| compound | space group | case | functional | remark | result |
|---|---|---|---|---|---|
| Rh₂CoNi₅Ag₄ | P1 | - | PET-OMat-S (machine-learned potential) | - | transverse speed of sound in a polycrystal 2.062 km/s; elastic Debye temperature 288.9 K |
| Y₂Cu₂Ga | C2/c | (010) face, 5.4 Å thick layer | PET-MAD-S 1.6 (machine-learned potential) | - | surface energy 1.27 J/m² |
| CdSiSb2 | I-42d | - | GGA-PBEsol | - | shear modulus (Hill average) 24.26 GPa; Young's modulus (Hill average) 62.91 GPa; elastic constant C11 75.21 GPa; elastic constant C12 39.62 GPa; elastic constant C13 41.36 GPa; elastic constant C33 68.78 GPa |
| Ca₃Sn₂O₇ | Cmc2₁ | substitutional N impurity at the O site (next to 2 Ca and 2 Sn), 1/14 substitution | HSE | - | lattice constant a 19.73 Å; lattice constant b 5.587 Å; lattice constant c 5.751 Å; mean distance from the doped site to its 4 nearest neighbours 2.311 Å; change in volume per atom 1.105 % |
| V₃P | I4̄ | (110) face, 13.1 Å thick layer | HSE12s | doubtful: it includes the strain energy of another functional's geometry | surface energy 2.24 J/m² |
| Cs₃PtO₄ | I4/mmm | - | SOGGA | - | density of states within about 0.2 eV of the Fermi level 1.497 states/eV per atom |
| RuPd5GeSi2 | Amm2 | - | MS1 | - | density of states within about 0.4 eV of the Fermi level 0.463 states/eV per atom |
| Sb2ScAlO6 | R3m | - | LDA | - | mean electron effective mass 0.53 electron masses |